First-principles data

IrGaO4 (I41md) was studied in HSE06, where its average DOS within approximately ±0.4 eV of the Fermi level equals 0.170 states/eV per atom, its isotropic shear modulus μ (Hill approximation) equals 109.9 GPa, its E_VRH equals 288.3 GPa, its C11 equals 485.5 GPa, its C12 equals 73.35 GPa and its C13 equals 180.5 GPa. Within PBEsol+SOC, tetragonal Co2PtNiSi2 (P-4m2, #115) is found to have an average DOS within approximately ±0.4 eV of the Fermi level of 0.668 states/eV per atom.